Q: What does DFT (LDA) give for MnCoNi₂ (space group C2/m) (remark: doubtful)?
A: The energy of formation is 0.04 eV per atom.

Q: What does SevenNet-0 (machine-learned potential) give for MnFe₂Sn (space group P4/mmm) (remark: doubtful: it relaxed to a cell whose proportions differ from the given one's by over 8%)?
A: The energy of formation is 0.10 eV per atom.

Task: estimate the DFT (r2SCAN) result for Ti₆C₅S (space group C2/m).
Answer: energy of formation -1.08 eV per atom

Q: What does hybrid DFT (HSE06) give for lead sulfide (PbS) (space group I4/mmm) (remark: doubtful: it includes the strain energy of another functional's geometry)?
A: The energy of formation is -0.49 eV per atom.
As measured, PbS (galena, Fm-3m) has a formation enthalpy of -0.52039 eV/atom (298 K).

Task: estimate the r2SCAN-L result for CdZnO2 (space group I-42d) (remark: doubtful: it includes the strain energy of another functional's geometry).
Answer: energy of formation -1.36 eV per atom

Q: What does SG4 give for Y₂Pd₆Al (space group C2/m)?
A: The energy of formation is -0.83 eV per atom.

Task: estimate the N12 result for PbSnSeTe (space group P3m1) (remark: doubtful: it includes the strain energy of another functional's geometry).
Answer: energy of formation -0.22 eV per atom

Q: What does PET-OMat-S+D3(BJ) (machine-learned potential) give for C8H5ClN4 (space group P-1)?
A: The energy of formation is -0.03 eV per atom.